Calculated properties

When monoclinic MoRuGe2 (space group No. 4) is calculated with LAK, the DOS within ~0.4 eV of EF is 0.620 states/eV per atom.
When Hf substituting for Zr in ZrIrPt2 (space group P4/mmm) (1 in 8) is calculated with PBEsol, the DOS within ~0.4 eV of EF is 0.524 states/eV per atom.
We ran PBEsol on a neutral molybdenum vacancy in monoclinic TiMoGe4 (space group No. 12) (cell size N_atoms = 36) and found that its DOS within ~0.4 eV of EF is 0.485 states/eV per atom.
We ran HSE12s on Cs substituting for Ba in BaCuSi (space group P213) (1 in 8) and found that its DOS within ~0.4 eV of EF is 0.483 states/eV per atom.
We ran WC on hexagonal V4AuC2S (space group No. 187) and found that its DOS within ~0.4 eV of EF is 0.661 states/eV per atom.
We ran r²SCAN on hexagonal CrRu3 (space group No. 194) and found that its DOS within ~0.4 eV of EF is 1.042 states/eV per atom, its isotropic shear modulus μ (Hill approximation) is 171.3 GPa, its aggregate Young's modulus Y (VRH) is 436.1 GPa, its elastic modulus C11 is 535.1 GPa, its elastic modulus C12 is 205.1 GPa and its elastic modulus C13 is 200.6 GPa.
When Al2PAs (space group P-6m2) is calculated with PBEsol, the DOS within ~0.4 eV of EF is 0.202 states/eV per atom.
We ran mBEEF on a cadmium-on-gold substitution in hexagonal SrAu2Ga (space group No. 194) (substitution level 1/16) and found that its DOS within ~0.4 eV of EF is 0.440 states/eV per atom.
When cubic ordered Hf0.5Ti0.5Zn (space group No. 225) is calculated with HSEsol, the DOS within ~0.4 eV of EF is 0.351 states/eV per atom.
We ran PBEsol on a chlorine-on-selenium substitution (next to 2 Sc and 4 Y) in tetragonal YScSe2 (space group No. 123) (substitution level 1/16) and found that its DOS within ~0.4 eV of EF is 0.610 states/eV per atom.
We ran r²SCAN on a tin-on-silicon substitution in tetragonal CaPd2GeSi (space group No. 107) (substitution level 1/5) and found that its DOS within ~0.4 eV of EF is 0.479 states/eV per atom.
When orthorhombic Sr2AgGa (space group No. 38) is calculated with PBEsol, the DOS within ~0.4 eV of EF is 0.789 states/eV per atom.